DFT results

lithium bromide (Fm-3m), at the lattice parameters of LiCl | GGA-PBEsol | mean nearest-neighbour (NN) spacing: 2.530 Å | average Br-site bond length (6 nearest neighbors): 2.530 Å
CuRu3 (P4/mmm), on the lattice of CuAl3 | GGA-PBEsol | mean nearest-neighbour (NN) spacing: 2.719 Å | average Ru-site bond length (12 nearest neighbors): 2.742 Å